Compound  System  Theory  Remark  a_iso(⁹¹Zr) [MHz]
m-ZrO2  substitutional Ge impurity at the Zr site next to a substitutional Mg impurity at the Zr site, charge -1, spin 1/2, about C1 symmetry, nucleus: Zr with 7 O at 2.09 to 2.21 Å, 3.12 Å from the atom with the most spin  hybrid DFT (HSE06)  this charge is never the stable one; the isotropic part is numerically unsure by about 3 MHz; the isotropic part lacks core polarization  4.92